DFT results

When Co5IrWTa (space group Amm2) is calculated with PET-OMat-S (machine-learned potential) (remark: without LO-TO splitting), the ω_max(Γ) is 280 cm^-1.

When BiCoRh2 (space group I4/mmm) is calculated with SevenNet-l3i5 (machine-learned potential) (remark: without LO-TO splitting), the ω_max(Γ) is 164 cm^-1.

We ran LDA on CuPdCo4 (space group P-6) (remark: without LO-TO splitting) and found that its ω_max(Γ) is 296 cm^-1.

When Al2NaAgTe4 (space group I-4) is calculated with PET-OMat-S (machine-learned potential) (remark: without LO-TO splitting), the ω_max(Γ) is 307 cm^-1.

We ran PBEsol on Al2GaIn2N5 (space group I-4m2) (remark: without LO-TO splitting) and found that its ω_max(Γ) is 731 cm^-1.

We ran PBEsol on V2PdAu (space group P4/mmm) (remark: without LO-TO splitting) and found that its ω_max(Γ) is 233 cm^-1.

We ran GFN1-xTB (tight binding) on NiSi2 (space group Fm-3m) (+1.5% biaxial strain in the (001) plane) (remark: without LO-TO splitting) and found that its ω_max(Γ) is 230 cm^-1.

We ran SevenNet-l3i5 (machine-learned potential) on Al5Ni3Ti (space group Imm2) (remark: without LO-TO splitting) and found that its ω_max(Γ) is 326 cm^-1.

When TlRh7 (space group Fm-3m) is calculated with PBEsol (remark: without LO-TO splitting), the ω_max(Γ) is 247 cm^-1.

We ran LDA on HgSiSe (space group P3m1) (remark: without LO-TO splitting) and found that its ω_max(Γ) is 304 cm^-1.

We ran PBEsol on GaMn6Ge (space group P4/mmm) (remark: not the ground state; without LO-TO splitting) and found that its ω_max(Γ) is 310 cm^-1.

We ran rVV10 on Sr3Sb2O4Te2 (space group R-3m) (remark: without LO-TO splitting) and found that its ω_max(Γ) is 392 cm^-1.